orthorhombic Sc4YN5 [Immm, No. 71] / PBEsol / G_VRH: 152.3 GPa / aggregate Young's modulus Y (VRH): 364.8 GPa / Poisson's ratio from the Hill-averaged bulk and shear moduli: 0.197 / longitudinal wave speed c_L in a polycrystal: 9.218 km s⁻¹ / transverse sound velocity v_t of the polycrystalline aggregate: 5.660 km s⁻¹ / Debye temperature (elastic): 816.2 K
tetragonal La2SbTe [P4/mmm, No. 123] / PET-OMat-S (machine-learned potential) / G_VRH: 25.86 GPa / aggregate Young's modulus Y (VRH): 67.01 GPa / C11: 87.69 GPa / C12: 60.26 GPa / C13: 14.09 GPa / C33: 139.6 GPa
CuAgCdGeS2Te2 [P1] / MACE-MPA-0 (machine-learned potential) / G_VRH: 14.23 GPa / aggregate Young's modulus Y (VRH): 38.54 GPa / highest Γ-point phonon frequency of the simulation cell: 290.6 1/cm / energy of mixing ΔE_mix (reference states: Cu2CdGeS2Te2 and Ag2CdGeS2Te2, both in space group C2): -1.336 meV per atom / Poisson's ratio from the Hill-averaged bulk and shear moduli: 0.354 / longitudinal wave speed c_L in a polycrystal: 3.443 km s⁻¹
orthorhombic InCuHfSe3 [Cmcm, No. 63] / PBEsol / G_VRH: 25.77 GPa / aggregate Young's modulus Y (VRH): 64.32 GPa / Poisson's ratio from the Hill-averaged bulk and shear moduli: 0.248 / longitudinal wave speed c_L in a polycrystal: 3.203 km s⁻¹ / transverse sound velocity v_t of the polycrystalline aggregate: 1.854 km s⁻¹
rhombohedral Ca2Pd3Au [R-3m, No. 166] / PET-OMat-S (machine-learned potential) / G_VRH: 38.11 GPa / aggregate Young's modulus Y (VRH): 100.2 GPa / C11: 142.1 GPa / C12: 60.66 GPa / C13: 60.43 GPa / C33: 163.0 GPa
Sc3TiCu4 [P4/mmm] / MACE-MPA-0 (machine-learned potential) / G_VRH: 42.14 GPa / aggregate Young's modulus Y (VRH): 108.5 GPa / C11: 130.7 GPa / C12: 63.67 GPa / C13: 62.84 GPa / C33: 124.1 GPa
trigonal SnB2O3Br2 [P31m, No. 157] / rVV10 / G_VRH: 23.77 GPa / aggregate Young's modulus Y (VRH): 61.16 GPa / C11: 179.1 GPa / C12: 90.93 GPa / C13: 11.41 GPa
orthorhombic K2PdF3Br [Amm2, No. 38] / SevenNet-0 (machine-learned potential) / G_VRH: 8.14 GPa / aggregate Young's modulus Y (VRH): 21.23 GPa / Poisson's ratio from the Hill-averaged bulk and shear moduli: 0.304 / longitudinal wave speed c_L in a polycrystal: 2.849 km s⁻¹ / transverse sound velocity v_t of the polycrystalline aggregate: 1.513 km s⁻¹ / Debye temperature (elastic): 181.2 K
Mo4IrPt3 [Amm2] / PET-OMat-S (machine-learned potential) / G_VRH: 142.1 GPa / aggregate Young's modulus Y (VRH): 362.4 GPa / Poisson's ratio from the Hill-averaged bulk and shear moduli: 0.276 / longitudinal wave speed c_L in a polycrystal: 5.385 km s⁻¹ / transverse sound velocity v_t of the polycrystalline aggregate: 2.997 km s⁻¹ / Debye temperature (elastic): 400.8 K
orthorhombic Mg2La3In [Cmmm, No. 65] / PET-OMat-S (machine-learned potential) / G_VRH: 16.42 GPa / aggregate Young's modulus Y (VRH): 42.77 GPa / Poisson's ratio from the Hill-averaged bulk and shear moduli: 0.302 / longitudinal wave speed c_L in a polycrystal: 3.351 km s⁻¹ / transverse sound velocity v_t of the polycrystalline aggregate: 1.784 km s⁻¹ / Debye temperature (elastic): 188.7 K
CsMgBeBr5 [P1] / PET-MAD-S 1.6 (machine-learned potential) / G_VRH: 4.50 GPa / aggregate Young's modulus Y (VRH): 11.62 GPa / Poisson's ratio from the Hill-averaged bulk and shear moduli: 0.292 / longitudinal wave speed c_L in a polycrystal: 2.082 km s⁻¹ / transverse sound velocity v_t of the polycrystalline aggregate: 1.128 km s⁻¹ / Debye temperature (elastic): 116.6 K
MgScGe2 [P4/mmm] / MACE-MPA-0 (machine-learned potential) / G_VRH: 25.04 GPa / aggregate Young's modulus Y (VRH): 67.16 GPa / C11: 84.52 GPa / C12: 66.78 GPa / C13: 49.79 GPa / C33: 139.5 GPa
trigonal SrSnSO6 [P312, No. 149] / PBEsol / G_VRH: 51.37 GPa / aggregate Young's modulus Y (VRH): 133.6 GPa / C11: 250.3 GPa / C12: 126.2 GPa / C13: 53.73 GPa
VZrSnSe6 [R3] / rVV10 / G_VRH: 16.29 GPa / aggregate Young's modulus Y (VRH): 42.19 GPa / C11: 82.76 GPa / C12: 32.73 GPa / C13: 16.94 GPa / C33: 38.77 GPa
tetragonal WMo2Al [P42/mmc, No. 131] / PET-OMAD-S (machine-learned potential) / G_VRH: 133.4 GPa / aggregate Young's modulus Y (VRH): 336.6 GPa / C11: 464.3 GPa / C12: 121.0 GPa / C13: 116.8 GPa / C33: 479.0 GPa
cubic TiTaMnPt [F-43m, No. 216] / MACE-MPA-0 (machine-learned potential) (remark: doubtful: the cell is unstable against strain in DFT) / G_VRH: 14.11 GPa / aggregate Young's modulus Y (VRH): 41.16 GPa / C11: 168.2 GPa / C12: 166.2 GPa / C44: 42.42 GPa / Poisson's ratio from the Hill-averaged bulk and shear moduli: 0.459